## SnHf3 in Pm-3m
HSE06 hybrid DFT results
lowest zone-center optical phonon frequency (negative if imaginary): 113.1 1/cm

## Li6AsO5I in F-43m
vdW-DF2 results
bulk modulus B: 53 GPa

## SrPtAl in P-62m
HSE12s results
calculated Eg: 0.0 eV

## Al3PtRu2 in Cmmm, under 1.5 GPa
HSE03 results
DOS within ~0.2 eV of EF: 0.162 states/eV per atom

## IrAl2 in P-62m
MS-B86bl results
calculated Eg: 0.0 eV

## InAl2NAs2 in Imm2
PET-MAD-S 1.6 (machine-learned potential) results
mean atomic volume: 20 Å³/atom

## BeZnS2 in P3m1, -1% uniaxial strain along [1-100]
HSE06 hybrid DFT results
calculated Eg: 4.1 eV

## Ga2LuGe2 in I4/mmm
HSE06 hybrid DFT results
mean atomic volume: 20 Å³/atom